First-principles data

G0W0 from HSE06 with spin-orbit coupling gives In2SnSe in I-42d (start: HSE06) a G₀W₀ margin of the topological class of 0.06 eV and an E_inv (G0W0, negative for inverted bands) of 0.06 eV.